Calculated properties

DFT-r2SCAN predicts that HfIrCu in Cmcm (-2.25% biaxial strain in the (010) plane) has a longest distance from Hf to its first shell of neighbours of 3.286 Å and a strain normal to the (010) plane of 2.757 %.
r2SCAN+D3(BJ) predicts that HfTiSe4 in P2/m (at 1 GPa) has a longest distance from Hf to its first shell of neighbours of 2.640 Å and a change in volume of -2.883 %.